When InCu [P63/mmc] is calculated with BEEF-vdW, the enthalpy of formation is 0.06 eV per atom. We ran WC on BaNiPF [No. 129] (+1.6% biaxial strain in the (001) plane) and found that its DOS within ~0.2 eV of EF is 0.405 states/eV per atom. We ran optB88-vdW on ordered Cd0.8Hg0.2S [No. 160] and found that its cell volume per atom is 26.0 Å³/atom. We ran PBEsol on Hg2MgSe2Te [No. 71] and found that its DOS within ~0.2 eV of EF is 0.391 states/eV per atom, its VRH shear modulus G is 19.53 GPa, its Hill Young's modulus EH is 53.08 GPa, its ν (Hill average) is 0.359, its polycrystalline longitudinal sound velocity is 3.268 km s⁻¹ and its aggregate shear-wave velocity VS is 1.534 km s⁻¹.